Sc2ON (Fd-3m) by r²SCAN => heat of formation -2.77 eV per atom
ZnSn(BO3)2 (R-3) by r²SCAN => heat of formation -2.20 eV per atom
Na2PdH2 (I4/mmm) by r2SCAN, from the Fermi surface => directionally averaged Drude plasma energy 1.69 eV
PdZr2Se2S2 (Pm) by vdW-DF3-opt2 => ρ 5.50 g/cm3, E_compound − E_competing phases 27 meV per atom
LiCeNSe (P4/nmm) by the Bethe-Salpeter equation (on r2SCAN's bands) => BSE-calculated electron–hole binding energy of the lowest-lying spin-singlet exciton 0.156 eV, energy of the first bright exciton relative to the lowest singlet exciton 0.000 meV, total oscillator strength of the lowest bright exciton 0.61 per nm³, polarization-maximized oscillator strength of the lowest bright excitonic transition 0.9 per nm³
Cd5Te4I2 (P-3m1) by optB86b-vdW => heat of formation -0.28 eV per atom
half-Heusler MgCuBi by r2SCAN+rVV10 => heat of formation -0.14 eV per atom
La2BeO4 (P21/c) by an optimally tuned hybrid (PBE-based) => optimally tuned αSR 25.4 %, Wannier spread Ω of the orbital used for tuning 1.46 Å²
KCeNi2P2 (P-3m1) by r²SCAN => heat of formation -0.87 eV per atom
YPdZn (Pnma) by r2SCAN, from the optical spectrum => Drude plasma frequency 4.10 eV
K3PdF5 (P4/mbm) by HSE06 => calculated electronic band gap 4.70 eV
K2NiF4-type Ba2PbO4 by a fit to the RPA's screening (on r2SCAN's bands) => screening wavenumber 1.34 Å⁻¹
NbPdZn2 (Fm-3m) by r²SCAN => heat of formation -0.14 eV per atom
ThFe3Co2 (P6/mmm) by GGA-PBE => average volume per atom 14.9 Å³ per atom
Sc3Be2Si2As (R-3m) by r²SCAN => minimum over directions of the r2SCAN phonon-limited resistivity ρ at room temperature 14.58 μΩ·cm, resistivity ratio of the least conductive to the most conductive direction at the r2SCAN level 2.53, Ziman resistivity ρe-ph at T = 77 K (r²SCAN) 1.49 μΩ·cm, phonon-limited TCR at room temperature 0.42 % per K, Drude mean free time of electrons at room temperature from the r2SCAN functional 19.0 fs, Drude plasma frequency calculated with r2SCAN 3.76 eV
Sr(OH)F (Pmn21) by r²SCAN => heat of formation -2.78 eV per atom
LiPb2InS4 (C2/m) by r2SCAN+rVV10 => net magnetic moment μ 0.00 μ_B/atom
ordered Ba0.5Sr0.5Pd2 (F-43m) by r²SCAN => ρ 8.64 g/cm3, E_compound − E_competing phases 15 meV per atom, energy of cohesion 4.01 eV per atom, density of states at the Fermi level 0.26 per eV per atom
Sn3IrBO3 (R3) by r2SCAN+rVV10, calibrated => ¹¹⁹Sn Mössbauer isomer shift 2.28 mm/s
PbBi2MgTe5 (P3m1) by r²SCAN => calculated electronic band gap 1.20 eV
LiCuIn2S4 (I-4) by r2SCAN, quasi-harmonic to first order => average linear CTE at room temperature (r2SCAN) 9.1 10⁻⁶/K, average linear thermal expansion coefficient from 300 to 1000 K calculated with r2SCAN 10.3 10⁻⁶/K, r2SCAN Grüneisen parameter γ at room temperature 0.87, αa (300 K, r2SCAN) 10.3 10⁻⁶/K, linear thermal expansion coefficient along the b axis at room temperature (r2SCAN) 10.3 10⁻⁶/K, coefficient of linear thermal expansion parallel to c at room temperature from DFT with the r2SCAN functional 6.8 10⁻⁶/K
ZnAl2S4 (R3m) by r2SCAN+rVV10 => ρ 3.03 g/cm3, energy of cohesion 4.16 eV per atom [observed: ZnAl2S4 (P63mc): density = 2.6 g/cm³]
Na2PdCl6 (P-31m) by HSE06 => calculated minimum direct energy gap 2.38 eV
inverse Heusler Fe2RuGe by r²SCAN => spin polarisation P of the electric current 37 %, smallest unscreened plasma frequency for any polarisation direction 4.94 eV, free-carrier plasma frequency along the direction where it is highest 4.94 eV, product of bulk resistivity and electron mean free path 10.5 10⁻¹⁶ Ω m², ρλ figure of merit along the optimum axis 10.5 10⁻¹⁶ Ω m², resistivity–mean free path product along the least favorable axis 10.5 10⁻¹⁶ Ω m²
LuOAt (Pmmn) by r2SCAN+D4 => net magnetic moment μ 0.00 μ_B/atom
ZrO2 (P42/nmc) by r²SCAN => εs 55.9 [observed: static permittivity = 26 (tetragonal, ceramic, 298 K, at 100 kHz)]
Zr3Mo2Ge3B (P63/mcm) by a learned potential, Reuss's bound at 300 K, on a structure that the potential relaxed and DFT didn't => Reuss-averaged bulk modulus BR at room temperature (ML potential) 176.1 GPa
Cs2Pb2O3 (I213) by DD-r2SCANH with spin-orbit coupling => calculated electronic band gap 2.57 eV
Lu2AgCuTe4 (P-4) by r2SCAN+rVV10 => net magnetic moment μ 0.00 μ_B/atom
Ba3TiS4F2 (P-1) by r²SCAN => net magnetic moment μ 0.00 μ_B/atom
SrPt2P4 (I4/mmm) by the learned potential PET-MAD, at its own relaxed structure and not DFT's => volume V after geometry optimisation with a machine-learned force field 19.42 Å³ per atom, E_f (MLIP energies, MLIP-relaxed geometries) -0.741 eV per atom, MLIP energy above competing phases (MLIP-relaxed structures) 223 meV per atom
Zr5PdBi3 (P63/mcm) by PBEsol, quasi-harmonic to first order => mean linear thermal expansivity at room temperature calculated with the PBEsol functional 10.8 10⁻⁶/K, average linear thermal expansion coefficient from 300 to 1000 K calculated with PBEsol 11.3 10⁻⁶/K, average Grüneisen parameter at room temperature (PBEsol) 1.97, PBEsol thermal pressure coefficient at room temperature 3.69 MPa/K